DFT results

We ran DFT-HSE06 on F on O's site next to a vacancy of O in HfZrO4 (Pc) (polar orthorhombic phase, Hf and Zr in alternate (001) planes, charge 0, spin 1/2, on the O site with 2 Hf and 1 Zr at a mean 2.11 Å and the O site with 2 Hf and 2 Zr at a mean 2.19 Å, about C1 symmetry, nucleus: Hf with 5 O at 2.09 to 2.22 Å and 1 F at 2.19 Å, 3.21 Å from the atom with the most spin) and found that its Voronoi atomic spin population ρ is 0.174 electrons, its p-orbital spin population in the atom's PAW sphere is 0.003 electrons and its integrated d spin density inside the atomic PAW sphere is 0.121 electrons.

We ran RPBE on Li at a substitutional site in molybdenum (Mo) (Im-3m) (remark: the same calculation in PBEsol missed its lab check) and found that its isotropic elastic dipole (positive for lattice expansion) is -4.1 eV.

When SiCl2* on Rh(211) is calculated with detailed balance with unit sticking on RPBE//rev-vdW-DF2 (remark: the same calculation in rev-vdW-DF2 missed its lab check on binding energies; some starts fell apart, so it may be short-lived), the log10 of the desorption rate constant in s⁻¹ at 200 °C is -12.1, the log10 of the desorption rate constant in s⁻¹ at 300 °C is -7.1 and the log10 of the desorption rate constant in s⁻¹ at 400 °C is -3.6.

When O on N's site next to interstitial O in β-Si3N4 (P63/m) (charge 0, spin 1/2, on the N site with 3 Si at a mean 1.73 Å, about Cs symmetry, nucleus: N with 3 Si at 1.74 Å, 2.63 Å from the atom with the most spin) is calculated with r2SCAN on HSE06 geometries (remark: in a test radical the isotropic part was over 25% off the all-electron value), the a_iso(¹⁴N) is 0.70 MHz and the axial part b of the ¹⁴N hyperfine interaction (A∥ = a_iso + 2b) is 1.13 MHz.